DFT results

Ge5STe4 (C2/m) / PBEsol / mean atomic volume 24.2 Å³/atom